Crystal, Space group, Case, Functional, Remark, Result
orthorhombic tridymite (SiO2), C222_1, [010] axis strained uniaxially by +4.5%, non-SCC DFTB (tight binding), -, energy relative to the unstrained structure 7.897 meV/atom; uniaxial stress (tension positive) 4.551 GPa
SnWO5, Pmn21, -, DFT-PBEsol, doubtful, reciprocal of the direction-averaged inverse hole effective mass 2.297 m₀